TaSi2C3 (I-4m2), (100) surface, 6.3 Å film by MS1 (remark: doubtful: it includes the strain energy of another functional's geometry) -> specific surface energy 1.85 J/m²
Hf5TaC2 (P3m1) by PET-MAD-S 1.6 (machine-learned potential) -> elastic stiffness coefficient c44 49.54 GPa, Poisson's ratio from the Hill-averaged bulk and shear moduli 0.258
Ru2Co (P-3m1), Pd substitutional on Ru, 1 of 18 replaced by GGA-PBEsol (remark: doubtful) -> net spin magnetization integrated over the cell 7.488 Bohr magnetons
CaMg2Bi2 (Fmmm) by revTPSS -> density of electronic states g(E) within roughly 0.4 eV on either side of the Fermi level 0.152 states/eV per atom
RbK2P (Fm-3m), Bi substitutional on P, 1 of 8 replaced by rMS-RPBEl -> calculated largest eigenvalue gap in the neighborhood of the Fermi level 1.047 eV, calculated energy gap between occupied and unoccupied states 1.047 eV
Ca2Ru3CoGe4 (P-4m2) by HSE12s -> density of electronic states g(E) within roughly 0.4 eV on either side of the Fermi level 0.336 states/eV per atom
NiAlP, film with its surfaces parallel to the (110) planes, ~12 Å thick, indexed on the ordered crystal's axes, outermost Al replaced by Tl by r2SCAN meta-GGA -> density of electronic states g(E) within roughly 0.2 eV on either side of the Fermi level 0.389 states/eV per atom
CoPdO3 (R-3), neutral vacancy on the O sublattice, 40-atom supercell by SCAN+rVV10 -> density of electronic states g(E) within roughly 0.4 eV on either side of the Fermi level 0.622 states/eV per atom
CoGaGe (F-43m) by PET-OMat-S (machine-learned potential) -> lowest ω_opt(Γ) (< 0 if imaginary) 174.5 1/cm
PtAuGa2 (P-3m1), neutral vacancy on the Ga sublattice, supercell size: 36 atoms, reference: pure elements by r2SCAN meta-GGA -> formation energy 1.43 eV
HfTiVSe6 (Cm), ultrathin sheet, 1 monolayer by r2SCAN+SOC -> electron work function 5.79 eV
HfRuNiSi2 (I-4m2), (100) surface, film 3.8 angstroms in thickness by r2SCAN meta-GGA -> average nearest-neighbor distance 2.308 angstrom, film thickness t from the outermost nuclear positions 3.353 angstrom, shortest interatomic distance 2.209 angstrom